Computed values

compound & space group & case & theory & remark & ²⁹Si Fermi contact term [MHz] & ²⁹Si dipolar hyperfine coupling T (A∥ = a_iso + 2T) [MHz] \\
\hline
4H-silicon carbide & P63mc, #186 & silicon-site manganese (Mn_Si), 4H polytype, charge -1, spin 2, on the quasi-cubic site of Si, about Cs symmetry, nucleus: Si with 4 C at 1.87 to 1.91 Å, 3.1 Å from the atom with the most spin, mean of 3 alike & HSE06 & the isotropic part lacks core polarization & -8.90 & -0.69 \\
c-silicon & - & arsenic–zinc complex (As_Si–Zn_Si), charge 0, spin 1/2, about Cs symmetry, nucleus: Si with 3 Si at 2.33 to 2.36 Å and 1 Zn at 2.41 Å, with the most spin, mean of 2 alike & PBEsol on HSE06 geometries & the isotropic part lacks core polarization & -45.2 & -14.6 \\
sinoite (disilicon dinitride oxide) & - & silicon-site phosphorus (P_Si), charge -2, spin 1/2, about C1 symmetry, nucleus: Si with 1 O at 1.62 Å and 3 N at 1.71 to 1.72 Å, 2.73 Å from the atom with the most spin & PBEsol on HSE06 geometries & this charge is never the stable one; the isotropic part lacks core polarization & -25.2 & -1.90 \\
quartz (silica) & P3221, #154 & gallium–nitrogen complex (Ga_Si–N_O), charge -1, spin 1/2, about C1 symmetry, nucleus: Si with 3 O at 1.62 to 1.63 Å and 1 N at 1.69 Å, 1.69 Å from the atom with the most spin & HSE06 & the isotropic part lacks core polarization & 43.4 & 1.44 \\
zinc blende Si0.5Ge0.5 & F-43m, #216 & phosphorus–vacancy complex (P_Ge–V_Si), an ordered alloy, charge -2, spin 1/2, about Cs symmetry, nucleus: Si with 4 Ge at 2.40 Å, 6.24 Å from the atom with the most spin, mean of 2 alike & PBEsol on HSE06 geometries & the isotropic part lacks core polarization & -7.55 & -0.89 \\
hafnium silicate & I41/amd, #141 & nitrogen–hydrogen complex (N_O–H_i), charge -1, spin 1/2, about C1 symmetry, nucleus: Si with 4 O at 1.61 to 1.63 Å, 3.68 Å from the atom with the most spin & HSE06 & this charge is never the stable one; the isotropic part lacks core polarization & -1.56 & -1.13 \\
β-silicon nitride & - & titanium–hydrogen complex (Ti_Si–H_i), charge 0, spin 1/2, about Cs symmetry, nucleus: Si with 4 N at 1.69 to 1.76 Å, 2.96 Å from the atom with the most spin, mean of 2 alike & PBEsol on HSE06 geometries & the isotropic part lacks core polarization & -7.22 & 0.59 \\